First-principles data

| formula | system | theory | remark | segregation energy from the same defect in bulk TiSi2 (negative if bound) [eV] |
|---|---|---|---|---|
| diffusion of the Si vacancy along the coincidence interface of C54 TiSi2(001) with Si-terminated 3C-SiC(111) | surface meshes matched 3:7, azimuthal rotation 10.7°, epitaxial strains in SiC of 1.6% and 1%, Miller indices for a < b < c | PBEsol | the same calculation in r2SCAN missed its lab check; an idealized interface; may depend on the cell's width | -1.86 |
| diffusion of the Ti self-interstitial along the coincidence interface of C54 TiSi2(001) with Ru(0001) | matched at 1:3 surface cells, rotated by 29.9°, Ru strained by 2% and 1.4%, with a the shortest axis and c the longest | RPBE | the same calculation in r2SCAN missed its lab check; an idealized interface; metastable, as the host can rebuild around the defect; the defect's lowest form includes an antisite, and might come apart | -0.54 |